Simulation summary

ωB97M-V//ωB97X-D3(BJ) run on gas-phase dissociative ionization e⁻ + GaCl(NMe2) → Ga(NMe2)⁺ + Cl + 2 e⁻ (remark: not checked against measurements) finished: thermodynamic threshold energy at 0 K = 9.79 eV
ωB97M-V//ωB97X-D3(BJ) run on the gas-phase dissociative electron attachment e⁻ + MoF4Cl2 → MoF4Cl⁻ + Cl (remark: not checked against measurements) finished: thermodynamic threshold energy at 0 K = -2.16 eV
ωB97M-V//ωB97X-D3(BJ) run on gas-phase dissociative ionization e⁻ + SnMe2F2 → SnMeF2 + CH3⁺ + 2 e⁻ (remark: not checked against measurements) finished: thermodynamic threshold energy at 0 K = 12.69 eV
CCSD(T)//ωB97X-D3(BJ) run on gas-phase dissociative electron attachment e⁻ + ZrCl2(OMe) → ZrCl2⁻ + OCH3 (remark: not checked against measurements) finished: thermodynamic threshold energy at 0 K = 3.82 eV
PBE0-D3(BJ)//ωB97X-D3(BJ) run on formation of the CO⁺/Ru(CO)2(NH3)⁻ ion pair in electron collisions with free Ru(CO)3(NH3) molecules (remark: not checked against measurements) finished: thermodynamic threshold energy at 0 K = 15.16 eV
r2SCAN-D4//ωB97X-D3(BJ) run on gas-phase dissociative electron attachment e⁻ + RuCpCl(CO)2 → RuCp(CO)2 + Cl⁻ (remark: not checked against measurements) finished: thermodynamic threshold energy at 0 K = -0.26 eV
r2SCAN-D4//ωB97X-D3(BJ) run on gas-phase dissociative electron attachment e⁻ + Ta(NEt)Br3 → Ta(NEt)Br2 + Br⁻ (remark: not checked against measurements) finished: thermodynamic threshold energy at 0 K = 0.98 eV
B2GP-PLYP-D3(BJ)//ωB97X-D3(BJ) run on gas-phase dissociative electron attachment e⁻ + AsH(vinyl) → As(vinyl) + H⁻ (remark: not checked against measurements) finished: thermodynamic threshold energy at 0 K = 2.33 eV
B2GP-PLYP-D3(BJ)//ωB97X-D3(BJ) run on gas-phase dissociative ionization e⁻ + CHF2CHF → CHF=CHF + F⁺ + 2 e⁻, parent molecule: 1,2,2-trifluoroethyl radical (remark: not checked against measurements) finished: thermodynamic threshold energy at 0 K = 19.75 eV
CCSD(T)//ωB97X-D3(BJ) run on gas-phase ion-pair formation e⁻ + AlH(NHtBu) → Al(NHtBu)⁺ + H⁻ + e⁻ (remark: not checked against measurements) finished: thermodynamic threshold energy at 0 K = 8.93 eV
PBE0-D3(BJ)//ωB97X-D3(BJ) run on gas-phase DEA reaction AlHFCl + e⁻ → AlFCl + H⁻ (remark: not checked against measurements) finished: thermodynamic threshold energy at 0 K = 2.81 eV
ωB97M-V//ωB97X-D3(BJ) run on the gas-phase dissociative electron attachment e⁻ + C6F14 → CF3CFCF2CF2CF2CF3 + F⁻, parent molecule: perfluorohexane (remark: not checked against measurements) finished: thermodynamic threshold energy at 0 K = 1.57 eV
r2SCAN-D4//ωB97X-D3(BJ) run on the gas-phase dissociative ionization e⁻ + CuF(NH2) → Cu(NH2) + F⁺ + 2 e⁻ (remark: not checked against measurements; the double hybrid and the other functionals disagree) finished: thermodynamic threshold energy at 0 K = 22.23 eV
r2SCAN-D4//ωB97X-D3(BJ) run on gas-phase ion-pair formation e⁻ + Si(NMe2)2(OH) → Si(NMe2)2⁺ + OH⁻ + e⁻ (remark: not checked against measurements) finished: thermodynamic threshold energy at 0 K = 9.22 eV
ωB97M-V//ωB97X-D3(BJ) run on the gas-phase ion-pair formation e⁻ + IrO2Br → IrOBr⁺ + O⁻ + e⁻ (remark: not checked against measurements; unsure, as CCSD(T) disagrees) finished: thermodynamic threshold energy at 0 K = 13.06 eV
PBE0-D3(BJ)//ωB97X-D3(BJ) run on gas-phase electron-impact dissociative ionization RhHF2 + e⁻ → F⁺ + RhHF + 2e⁻ (remark: not checked against measurements) finished: thermodynamic threshold energy at 0 K = 21.35 eV
CCSD(T)//ωB97X-D3(BJ) run on the gas-phase dissociative ionization e⁻ + AuMe(C2H4) → AuMe + C2H4⁺ + 2 e⁻ (remark: not checked against measurements) finished: thermodynamic threshold energy at 0 K = 11.61 eV
ωB97M-V//ωB97X-D3(BJ) run on reaction RuI(CO)2(g) + e⁻ → Ru(CO)2⁺(g) + I(g) + 2e⁻ (remark: not checked against measurements) finished: thermodynamic threshold energy at 0 K = 10.02 eV
r2SCAN-D4//ωB97X-D3(BJ) run on F⁻ formation from gaseous SiH2FBr by electron-induced ion-pair dissociation, leaving SiH2Br⁺ (remark: not checked against measurements) finished: thermodynamic threshold energy at 0 K = 11.01 eV
r2SCAN-D4//ωB97X-D3(BJ) run on Cl⁻ formation from gaseous WF3Cl3 by electron-induced ion-pair dissociation, leaving WF3Cl2⁺ (remark: not checked against measurements) finished: thermodynamic threshold energy at 0 K = 7.90 eV
B2GP-PLYP-D3(BJ)//ωB97X-D3(BJ) run on reaction SiHClI2(g) + e⁻ → SiHI2⁺(g) + Cl(g) + 2e⁻ (remark: not checked against measurements) finished: thermodynamic threshold energy at 0 K = 11.71 eV
B2GP-PLYP-D3(BJ)//ωB97X-D3(BJ) run on gas-phase dissociative ionization e⁻ + nPrOH → nPr + OH⁺ + 2 e⁻, parent molecule: 1-propanol (remark: this method's mean absolute error is over its lab check's limit) finished: thermodynamic threshold energy at 0 K = 16.81 eV
ωB97M-V//ωB97X-D3(BJ) run on gas-phase ion-pair formation e⁻ + In(MeCp)Me → InMe⁺ + MeCp⁻ + e⁻ (remark: not checked against measurements) finished: thermodynamic threshold energy at 0 K = 6.88 eV
CCSD(T)//ωB97X-D3(BJ) run on gas-phase dissociative ionization e⁻ + B(OMe)3 → B(OMe)2 + OCH3⁺ (rearranged) + 2 e⁻ (remark: not checked against measurements) finished: thermodynamic threshold energy at 0 K = 12.97 eV